DFT results

* am-InGaZnO<sub>4</sub>, In atom (neighbours O at 2.01, 2.05, 2.08, 2.30 and 2.34 Å; nearest metal Ga at 3.14 Å; 4.95 Å from the defect) at an O vacancy holding two H (charge +1; as two H on metals; the missing O was bonded to 1 Ga and 2 Zn; nearest metals Zn at 1.7 Å, Zn at 2.6 Å, Ga at 3.5 Å, Zn at 3.5 Å and Zn at 3.5 Å): HSE06 on r2SCAN geometries (remark: a learned potential made the glass; this form is never the stable one in HSE06) s contribution to the local spin moment in the PAW sphere 0.000 electrons, on-site p spin magnetisation within the PAW radius 0.000 electrons, d contribution to the atomic spin moment inside the PAW sphere 0.000 electrons